We ran r2SCAN on C14 WBe2 (space group P63/mmc) (non-spin-polarized) and found that its bulk modulus is 228 GPa.
When Cs4CoS2I2 (space group Immm) is calculated with r²SCAN+rVV10, the volume is 40.6 Å³ per atom.